## Au2AgF8 (space group No. 5)
hybrid DFT (HSE06) results
calculated band gap: 1.4 eV

## IrMnCrV (space group No. 216)
DFT (r2SCAN) results
interband ε2 (3 eV): 26
interband ε2 (5 eV): 12

## TiZr3N (space group No. 221)
DFT (r2SCAN) results
formation energy: -0.8 eV/atom

## RhScY2 (space group No. 44)
DFT (r2SCAN) results
nearest neighbours (Sc–Rh): 2.63 Å
nearest neighbours (Y–Rh): 2.85 Å

## GaAu4Ag2 (space group No. 12)
DFT (r2SCAN) results
states at the Fermi level per eV per atom of its element (Ag 4d): 0.042
states at the Fermi level per eV per atom of its element (Au 5d): 0.079
states at the Fermi level per eV per atom of its element (Ga 4s): 0.092
states at the Fermi level per eV per atom of its element (Ga 4p): 0.41

## CoFe3 (space group No. 74)
DFT (r2SCAN) results
absorption of a small sphere in water (400 to 700 nm): 14 μm²/μm³
absorption of a small sphere in water (700 to 1350 nm): 5.7 μm²/μm³

## Li2MgSnCl6 (space group R3)
r2SCAN shifted to the HSE06 gap results
onset of direct absorption at 1 per μm: 4.50 eV
calculated onset above band gap: 0.03 eV
onset of direct absorption at 10 per μm: 4.77 eV
direct absorption at 589 nm: 0.00 per μm
efficiency of an ideal solar cell 0.5 μm thick by direct absorption: 0.0 %

## Pb2NaCsI6 (space group No. 146)
r2SCAN+rVV10 results
electrons per atom (filled shells, Cs 5p): 6.0
band centre from the valence band top (filled shells, Cs 5p): -7.65 eV
electrons per atom (filled shells, Pb 6s): 2.0
band centre from the valence band top (filled shells, Pb 6s): -7.12 eV
electrons per atom (filled shells, Pb 6p): 1.6
electrons per atom (filled shells, I 5p): 5.4

## Ta3W2Mo3 (space group Pmmm)
DFT (r2SCAN) results
interband ε2 (0.5 eV): 57
interband ε2 (0.75 eV): 33
interband ε2 (1 eV): 27
interband ε2 (1.25 eV): 30
interband ε2 (1.5 eV): 32
interband ε2 (2 eV): 20

## MgIn (space group Cm)
DFT (r2SCAN) results
permittivity at 633 nm (ε1): -38
permittivity at 633 nm (ε2): 17

## C2H5N9O (space group P21/c)
hybrid DFT (HSE06) results
calculated least direct gap: 5.20 eV
calculated band gap with spin-orbit coupling: 5.16 eV

## ditantalum pentoxide (space group No. 8)
DFT (r2SCAN) results
electron density of states mass: 4.8 m_e
effective density of conduction states at 300 K: 2.6e+20 per cm³
distance to the next conduction band: 0.31 eV
hole mass: 3.3 m_e
hole density of states mass: 5.0 m_e
effective density of valence states at 300 K: 2.8e+20 per cm³

## Hf5Ru4Ag (space group P4/mmm)
DFT (r2SCAN) results
resistivity times mean free path along worst axis: 41.5 ×10⁻¹⁶ Ω m²

## InAg2 (space group No. 63)
DFT (r2SCAN) results
states at the Fermi level: 0.27 per eV per atom

## Sb(CH3)(N3)2 (space group No. 2)
r2SCAN+rVV10 results
electrons per atom (filled shells, Sb 5s): 1.7
band centre from the valence band top (filled shells, Sb 5s): -7.24 eV
electrons per atom (filled shells, Sb 5p): 2.0
band centre from the valence band top (filled shells, Sb 5p): -3.54 eV
electrons per atom (filled shells, C 2p): 3.6
band centre from the valence band top (filled shells, C 2p): -4.27 eV

## Ir5Ta3 (space group No. 65)
DFT (r2SCAN) results
states at Fermi level with spin-orbit coupling: 0.64 per eV per atom
cohesive energy with spin-orbit coupling: 7.47 eV/atom

## alpha-copper dinitrate
DFT (r2SCAN) results
elastic constant (C44): 17.0 GPa
elastic constant (C55): 8.6 GPa
elastic constant (C66): 4.6 GPa

## Bi2AlLiCs2 (space group No. 72)
r2SCAN+rVV10 results
mean Bader basin volume (Cs): 42.0 Å³
mean Bader basin volume (Li): 4.5 Å³
mean Bader basin volume (Al): 13.8 Å³
mean Bader basin volume (Bi): 56.9 Å³

## AlGa2La3 (space group No. 123)
DFT (r2SCAN) results
volume: 27 Å³/atom

## C16H21N3 (space group No. 9)
r2SCAN+rVV10 shifted to the HSE06 gap results
onset of direct absorption at 1 per μm: 4.35 eV
calculated onset above band gap: 0.05 eV
onset of direct absorption at 10 per μm: 5.49 eV
direct absorption at 589 nm: 0.00 per μm
efficiency of an ideal solar cell 0.5 μm thick by direct absorption: 0.0 %

## PtNaO3 (space group No. 148)
DFT (r2SCAN) results
nearest neighbours (Pt–O): 1.98 Å
nearest neighbours (Na–O): 2.28 Å

## CdRbClF2 (space group No. 99)
DFT (r2SCAN) results
nearest neighbours (Cd–F): 2.22 Å
nearest neighbours (Cd–Cl): 2.49 Å
nearest neighbours (Rb–F): 2.81 Å

## Al3Au2RhHf3 (space group No. 189)
DFT (r2SCAN) results
plasma frequency: 3.03 eV
rms Fermi velocity: 4.15 ×10⁵ m/s
resistivity times mean free path: 24.8 ×10⁻¹⁶ Ω m²
lowest plasma frequency: 2.27 eV
highest plasma frequency: 4.15 eV
resistivity times mean free path along best axis: 12.4 ×10⁻¹⁶ Ω m²

## Y6Si2SbTe3 (space group No. 12)
r2SCAN+rVV10 results
resistivity times mean free path along worst axis: 49.7 ×10⁻¹⁶ Ω m²